compound, symmetry, case, theory, remark, result
4H-SiC, P63mc, "Sb on C's site, 4H polytype, hexagonal (h) C site, charge +1, no free-carrier scattering, averaged over directions", PBEsol (partly with r2SCAN force constants) + T-matrix and Boltzmann transport, "the same calculation in r2SCAN missed its lab check on dopants that give free carriers; the defect's scattering is probably a little low; from a small supercell, whose images affect the defect strongly", n_defect for a 10% reduction in κL at room temperature 9.1e+17 cm^-3; n_defect for a 50% reduction in κL at room temperature 3.2e+19 cm^-3
"fluorinated α-Al2O3(0001), with 15.3 bridging F per nm², after replacing 2.9 O per nm² by 2 F each", -, "reaction O(surface) + F2(g) → 2 F(surface) + 1/2 O2(g), 1.37 nm² cell", HSE06//r2SCAN+rVV10, "not checked against measurements; a rebuilt layer, which a real surface needn't reach", average reaction energy from zero to this coverage -3.63 eV
3-atom Ag cluster on bare β-Si₃N₄(0001), -, unreacted with the surface, rev-vdW-DF2, "the same calculation in r2SCAN+rVV10 missed its lab check; the surface is metastable, as it has a lower form; the flat form isn't level", energy of the heaped or upright form less the flat-lying form 1.01 eV
Ru(0001) (clean surface), -, "reaction HfCp2Cl2 → C10H9Cl2Hf* + H* (by C-H scission; HfCp2Cl2 = dichlorobis(cyclopentadienyl)hafnium) at a full inhibitor layer of butanethiol (bound by BuSH → C4H9S* + ½ H2; 5.7 per nm²), in-plane cell area 1.57 nm², pressure of the gas 10 Pa", transition-state theory on optB88-vdW//r2SCAN+rVV10, "not checked against measurements; a surface atom is drawn up, over an unknown barrier; from a constrained structure, not a true saddle; the inhibitors move aside, over an unknown barrier; with estimated vibrations", "log10 k_fwd (k_fwd in s⁻¹, adsorbed reactant) at 250 °C -51.7"
aqueous Ge-Si scission with HF as the etching species (GeH₂(OH)-SiH₃ cluster for SiGe), -, "3 additional explicit water molecules, 1 M etchant, direct pathway without adduct formation", LC-ωPBE-D3(BJ)/SMD//B3LYP-D4, this method missed its lab check; the change with temperature is unreliable; ωB97M-V's barriers for Ge and SiGe are far above those from measured etch rates, log10(k_Eyring/s⁻¹) per bond at 80 °C with 1 mol/L etchant -11.8
"AlN (wurtzite), Ca content 8.33% and Hf content 8.33% of cation sites", -, "zero stress, one Al₄₀Ca₄Hf₄N₄₈ SQS supercell, best unconstrained minimum-energy path found for switching 48 f.u.", DFT-LDA, not checked against measurements, polarization reversal barrier 72.4 meV per formula unit
F + Hf system (two neutral atoms in free space), -, "b = 0 trajectory on the lowest electronic state found, as a function of relative translational energy", scalar-relativistic r2SCAN, "not checked against measurements; lacks spin-orbit coupling, which matters here", minimum approach distance at an energy of 1 eV 1.381 Å; minimum approach distance at an energy of 3 eV 1.345 Å; minimum approach distance at an energy of 10 eV 1.253 Å; minimum approach distance at an energy of 30 eV 1.102 Å; minimum approach distance at an energy of 100 eV 0.885 Å
"atomic Cl adsorbed on TiN(111), with a full layer of F in the places of the next N", -, surface concentration 1.08E14 cm-2, RPBE, not checked against measurements; an idealized termination; a bond of the surface opens, ΔE_ads (negative means binding) -1.84 eV; adsorption energy with respect to 1/2 Cl₂(g) -0.54 eV
"diamond(100) slab with H surface coverage of 7.9 atoms per square nanometre, built from the bare (2×1) surface with symmetric dimers", -, "removal of one surface atom as CH(g), 1.01 nm² slab cell", rev-vdW-DF2//r2SCAN+rVV10, not checked against measurements; an upper bound; its electronic state is in doubt; r2SCAN+rVV10's magnetism here may be an artefact, "removal energy at the easiest site found, with any ligands taken from the surface 10.55 eV"
aqueous-phase attack of the H₂F₃⁻ ion that cleaves the Si–N bond of Si(NH₂)₃-NH₂ (a cluster representing silicon nitride), -, "explicit solvation by 3 further H2O, 1 mol dm⁻³ etchant, by an associative mechanism", LC-ωPBE-D3(BJ)/SMD//B3LYP-D4, this method missed its lab check; ωB97M-V's Si-N barriers are far below those from measured etch rates, "effective activation Gibbs energy at 25 °C (maximum rise above the lowest preceding minimum, reactants included) 27.7 kJ mol⁻¹; log10(k_Eyring/s⁻¹) per bond at 25 °C with 1 mol/L etchant 7.9"
an interstitial N2 molecule in amorphous In-Ga oxide (In:Ga = 1:2), -, "charge 0, as an N2 molecule, with N bonded to In at 2.56 Å, and N bonded to no metal", r2SCAN meta-GGA, a learned potential made the glass, nitrogen–nitrogen bond length 1.094 Å; highest harmonic vibrational frequency of the defect atoms (host fixed) 2390 cm-1; mean q_Bader of that N -0.04 e
"STHs (O-O peroxide defect, q = +2) in a-In-Ga-O (In/Ga = 2/1)", -, "mean over sites at the VBM, electron chemical potential at the CBM, referenced to the defect-free host film", r2SCAN meta-GGA, "a learned potential made the glass; not checked against measurements, and a related check on crystals missed", "defect formation energy, q = +2 2.33 eV"
"gallium zinc oxide (amorphous, 2 Ga per 1 Zn)", -, "O atom (bonded to 2 Ga and 1 Zn; 3.60 Å from the defect) at an O vacancy holding one H (charge -1; as H on metal; the missing O was bonded to 2 Ga and 1 Zn; nearest metals Ga at 1.4 Å, Zn at 1.5 Å, Ga at 2.1 Å, Zn at 3.1 Å and Ga at 3.3 Å)", r2SCAN meta-GGA, "such values missed their lab check; a learned potential made the glass; metals trap two of the electrons, and in HSE06 such forms are almost never as stable as charge +1; the sign means little, as η is near 1", ¹⁷O quadrupole coupling constant (C_Q) -5.39 MHz; quadrupolar asymmetry parameter ηQ 0.94
Al₃V with an amorphous structure, -, liquid-quenched, LDA on PBEsol geometries, a learned potential made the glass, electronic density of states at the Fermi energy 0.59 states/(eV atom); energy above the I4/mmm crystal 0.240 eV/atom
gas-phase ion-pair formation e⁻ + ZnMe(CH2tBu) → Zn(CH2tBu)⁺ + CH3⁻ + e⁻, -, -, r2SCAN-D4//ωB97X-D3(BJ), not checked against measurements, thermodynamic energy threshold E_thr at 0 K 9.81 eV
ReSiTi, "P-62m, hexagonal", structure optimized with r2SCAN, r2SCAN+SOC + Boltzmann transport with a constant mean free path, the same calculation in r2SCAN missed its lab check; so anisotropic that a polycrystal's value can lie far from the mean, nH(295 K) from the magnitude of the mean Hall coefficient 0.379 ×10²² cm⁻³; μH/λ at 295 K (mean free path λ in nm) 4.48 cm²/Vs
amorphous Ga-Zn oxide (Ga:Zn = 1:5), -, "O atom (bonded to 4 Zn; 3.55 Å from the defect) at interstitial H (charge +1; as a hydroxyl; nearest metals Zn at 2.4 Å, Zn at 2.6 Å, Zn at 2.6 Å, Zn at 3.0 Å and Ga at 3.0 Å)", LAK on r2SCAN geometries, such values missed their lab check; a learned potential made the glass, ¹⁷O quadrupole coupling constant (C_Q) 3.13 MHz
gaseous GaBr3(PMe3), -, name: tribromo(trimethylphosphine)gallium, ωB97M-V without VV10//ωB97X-D3(BJ), not checked against measurements, electronic contribution to the mean static polarizability 23.4 Å3
an isolated pair of neutral Li and Ir atoms, -, "lowest electronic state found, classical scattering by the repulsive part of the potential, Li striking Ir at rest, by laboratory energy", scalar-relativistic r2SCAN, not checked against measurements, nuclear stopping cross-section Sn(E) at E = 104 eV 14.3 eV Å²; nuclear stopping cross-section Sn(E) at E = 311 eV 23.8 eV Å²; nuclear stopping cross-section Sn(E) at E = 1036 eV 36.7 eV Å²; nuclear stopping cross-section Sn(E) at E = 3108 eV 46.8 eV Å²
C substituting for Si at the Σ5 (310)[001] symmetric tilt grain boundary in fluorite CoSi2, -, one solute atom per 0.89 nm², RPBE, not checked against measurements; the host has moments that may be an artifact; the fracture surfaces are metastable, "free-surface minus interface segregation energy per solute atom (Rice-Wang, negative = embrittling), with the solute at its as-cleaved surface site -0.06 eV"
Sc(C₂H₅)Br₂(a) → Sc(C₂H₄)Br₂(a) + H(a) on Al₃Sc(111)-Al/Sc, -, -, RPBE//rev-vdW-DF2, this method puts whole depositions too far uphill, "reaction energy E_rxn, non-interacting separate adsorbates 0.27 eV"
amorphous CaMgSi₂O₆ network, -, "reaction Ca-O + H2O → Ca-OH + H-O of one molecule with one Ca-O bond, at one 2.24 Å bond picked for a low transition state, with the attacked Ca bonded to 5 O, and the leaving O to 1 Si, 1 Mg and 1 Ca at angles of 99° and 107° to the bond", r2SCAN+rVV10, a learned potential made the glass; other bonds change too, ΔZPE of the pre-reaction complex (vs. free molecule + bare glass) 0.09 eV
bare Cu(111), -, "bis(cyclopentadienyl)ruthenium adsorbed on a full inhibitor layer of 3-hexyne (bound by hexyne → C6H9* + ½ H2; 2.7 per nm²), less one molecule per cell,, 1.48 nm² cell", optB88-vdW//r2SCAN+rVV10, not checked against measurements, "adsorption energy for molecular (undissociated) adsorption, negative if favorable -0.99 eV"
reaction SiH3* → SiH2* + H* on Si-terminated ZrSi2(021) (axes c < a < b), -, -, harmonic transition-state theory on rev-vdW-DF2, this method missed its lab check on barriers, log₁₀ of the forward rate constant kf (s⁻¹) at 200 °C 8.3; log₁₀ of the forward rate constant kf (s⁻¹) at 300 °C 9.1; log₁₀ of the forward rate constant kf (s⁻¹) at 400 °C 9.6; log10 of the reverse reaction rate per site in s⁻¹ at unit coverages and 300 °C 6.8
zinc blende gallium(III) phosphide, "F-43m, cubic", "vacancy on the phosphorus sublattice, charge -2, spin 1/2, about C2 symmetry, nucleus: P with 4 Ga at 2.34 to 2.39 Å, 4.49 Å from the atom with the most spin, mean of 2 alike", r2SCAN on HSE06 geometries, this charge is never the stable one, net unpaired spin inside the atomic Voronoi polyhedron 0.028 electrons
gas-phase dissociation MoO2Cl(NEt2)⁺ → MoO2(NEt2) + Cl⁺, -, -, ωB97M-V//ωB97X-D3(BJ), not checked against measurements; the ion is at best metastable, D(0 K) 8.45 eV
F-43m GaAs host with sulfur incorporated at 3.12% of the arsenic lattice positions (6.9×10²⁰ cm⁻³), -, "neutral dopants arranged periodically, fixed undoped r2SCAN cell, without spin-orbit interaction", HSE06 on r2SCAN geometries, not checked against measurements, "VBM shift upon doping, with host-core alignment -0.082 eV; band-unfolding weight of the VBM state 98 %; atom-projected weight of S at the valence band edge EV 1.2 %; ΔE_CBM (doped minus undoped, host cores aligned) -0.190 eV; Bloch spectral weight of the CB edge 83 %; CBM weight on S 3.7 %"
O_i in amorphous InGaZnO₄, -, "at a site where it rests at charge 0 as a peroxide ion, with O bonded to Ga at 1.99 Å, Zn at 2.06 Å, In at 2.30 Å, and O bonded to Zn at 1.99 Å, Zn at 2.20 Å, Fermi level at the conduction band minimum, against ½O2", r2SCAN meta-GGA, "a learned potential made the glass; not checked against measurements, and a related check on crystals missed; one site in one model", "defect formation energy, q = -2 -1.29 eV"
non-crystalline In–Ga–Zn oxide with [In]:[Ga]:[Zn] = 4:1:1, -, "In atom (with a share of the trapped electrons; neighbours O at 2.09, 2.18, 2.19 and 2.43 Å; nearest metal Zn at 2.64 Å; 1.78 Å from the defect) at an O vacancy holding one H (charge -1; as H on metal; the missing O was bonded to 2 In, 1 Ga and 1 Zn; nearest metals Zn at 1.8 Å, In at 1.8 Å, Zn at 2.5 Å, In at 2.7 Å and In at 3.5 Å)", r2SCAN meta-GGA, "such values missed their lab check, which had only other elements; a learned potential made the glass; it may ionize in a larger cell; metals trap two of the electrons, and in HSE06 such forms are almost never as stable as charge +1", quadrupole coupling constant C_Q of ¹¹⁵In -258 MHz; quadrupolar asymmetry parameter ηQ 0.71
NO adlayer on Si-terminated C54-TiSi₂(111), -, slab cell with a surface area of 1.36 nm², optB88-vdW//rev-vdW-DF2, not checked against measurements; the surface itself rearranges; the program warned about an electronic state, integral adsorption energy per adsorbate at 13.2 nm⁻² (negative if bound) -1.99 eV
clean AlN(10-10) surface, -, "reaction Zn (adatom) + Al (top layer) → Zn (top layer) + Al (adatom) (an adatom's exchange into the top layer), in-plane supercell area 1.23 nm²", transition-state theory on RPBE//r2SCAN+rVV10, not checked against measurements, "log k (base 10, s⁻¹), 1100 °C 4.8; log k (base 10, s⁻¹), 1350 °C 6.0; log k (base 10, s⁻¹), 1600 °C 7.0"
"SiF₂ on Si-terminated RhSi(011) in the MnP structure, indexed with b < a < c", -, -, optB88-vdW//rev-vdW-DF2, the same calculation in rev-vdW-DF2 missed its lab check, "binding energy to the surface (negative if bound) -2.43 eV; formation energy E_f with respect to gaseous HF, SiH₄ and H₂ -3.63 eV"